First-principles data

K2SnHfSe4 in Cmmm, P2/m-ordered, unlike-pair fraction 62%
functional: B1WC
remark: doubtful: it includes the strain energy of another functional's geometry
relative energy vs. the P2/m ordering with 46% heteroatomic pairs: 278.5 meV atom⁻¹

Pt2Ni2GeSi3 in Pm
functional: MACE-MPA-0 (machine-learned potential)
shear modulus (VRH average): 66.97 GPa
Hill-averaged Young's modulus: 176.2 GPa
Voigt-Reuss-Hill Poisson ratio ν_VRH: 0.315
longitudinal sound velocity v_l (polycrystalline): 5.033 km s⁻¹
polycrystalline shear wave velocity: 2.614 km s⁻¹
Debye temperature (elastic): 360.8 K

NiCu2Sn4 in R-3m
functional: MACE-MPA-0 (machine-learned potential)
volume: 20.1 Å³ per atom

LaIn2 in Cmmm
functional: r2SCAN+SOC
DOS within ~0.4 eV of E_F: 0.520 states/eV per atom

CaCuF6 in R-3
functional: SevenNet-0 (machine-learned potential)
lowest zone-center optical phonon frequency (negative if imaginary): 91.61 cm-1

TaMo15 in Pm-3m
functional: PET-OMAD-S (machine-learned potential)
volume: 15.5 Å³ per atom

YNiIn in P-62m, under biaxial strain of +3% in the (10-10) plane
functional: PBEsol
volume: 20.0 Å³ per atom

LaMn2Si2N in Cmmm, uniaxial strain ε = -1% along [100]
functional: MACE-MPA-0 (machine-learned potential)
E(ε) − E(0): 1.106 meV atom⁻¹
axial stress under uniaxial loading (tensile positive): -2.493 GPa

beta-Al2TiO5, uniaxial strain ε = +1% along [001]
functional: HSE06
calculated lowest direct bandgap: 4.991 eV

Ir2Ni2Ge3Si in Pm
functional: r2SCAN
D_calc: 10.81 g/cc
average nearest-neighbor distance: 2.396 angstrom
cell parameter a: 5.245 angstrom
b-axis length: 3.562 angstrom
cell length c: 6.145 angstrom
lattice parameter β (conventional cell): 90.20 °

Y2CoMnCSi2 in Cm
functional: r2SCAN
volume: 15.4 Å³ per atom

TiNb15 in Pm-3m, under biaxial strain of +2.4% in the (110) plane
functional: HSE06
DOS within ~0.4 eV of E_F: 1.138 states/eV per atom
E(ε) − E(0): 2.743 meV atom⁻¹
average in-plane stress (tensile positive): 0.919 GPa

PNO2F6 in C2/m, under 1 GPa pressure
functional: HSE06+D3
volume: 11.6 Å³ per atom

Ge4Te3Se in Pm-3m
functional: PBEsol
volume: 24.6 Å³ per atom

BaSrMg2Ag2 in Cmmm
functional: MVS
DOS within ~0.4 eV of E_F: 0.666 states/eV per atom

ZnSiO3 in R32, -0.5% biaxial strain in the (0001) plane
functional: PBEsol
remark: doubtful
directional harmonic mean hole mass ⟨1/m_h*⟩⁻¹: 1.272 m_0

Sc4Pd4Cu4Ga2AlIn in I-42m
functional: SOGGA11
DOS within ~0.4 eV of E_F: 0.519 states/eV per atom

BaNiF6 in R-3m, +4.5% biaxial strain in (0001), no Poisson relaxation
functional: AM05
calculated lowest direct bandgap: 1.494 eV

L12 Fe3Pt
functional: PBEsol
DOS within ~0.2 eV of E_F: 1.116 states/eV per atom
mean Fermi velocity ⟨v_F⟩: 3.200 10⁵ m/s
spin polarization P close to the Fermi level: -46.14 %
largest on-site spin moment: 2.688 μB
measured: ordered moment 2.7 μB (Cu3Au type, for Fe, 4.2 K, atomically ordered)

Sr2SiCN4 in C2/m
functional: r2SCAN
E_f: -0.82 eV per atom

AgCuCoSn in Pmmm, [010]–[100] shear strain: +4.5%
functional: SG4
lowest zone-center optical phonon frequency (negative if imaginary): 80.91 cm-1

Sc3Co2Al4 in P-6, ↑↓↑↓ spin stacking of (0001) planes
functional: optB86b-vdW
DOS within ~0.2 eV of E_F: 0.672 states/eV per atom
spin polarization P close to the Fermi level: -7.02 %
largest on-site spin moment: 0.498 μB

IrCo5 in P-62m, +3.6% shear strain between [1-100] and [0001]
functional: PBEsol+DMFT
max. long-lived d moment (PM state): 0.638 μB
maximum equal-time d-shell moment: 1.595 μB
quasiparticle mass renormalisation: 1.846

NiPd3InBi in P3m1
functional: r2SCAN
D_calc: 11.44 g/cc
average nearest-neighbor distance: 2.692 angstrom
cell parameter a: 4.580 angstrom
cell length c: 5.606 angstrom
average Pd-site bond length (10 nearest neighbors): 2.872 angstrom